formula, space group, case, functional, remark, E_form [eV]
ordered PbSe0.75Te0.25, C2/m, "neutral Se antisite on the Pb site (site 5 of 5), 32-atom cell, from the pure elements", r2SCAN-L, doubtful: it includes the strain energy of another functional's geometry, 2.01